According to r²SCAN+rVV10, an unsupported (110) nanosheet comprising 6 cationic layers of t-ZrO2 (P42/nmc) (indexed on a 3.6 × 3.6 × 5.2 Å cell, with 1 × (O replaced by NH) on each face per 26 Å² cell) (remark: not checked against measurements; it may have no barrier to the lower form; only metastable) has a surface stress along the cell's 5.08 Å edge (positive if tensile) of 2.92 N/m, a surface stress perpendicular to the cell's 5.08 Å edge (positive if tensile) of 5.18 N/m and a magnitude of the shear surface stress along the cell's 5.08 Å edge of 0.07 N/m.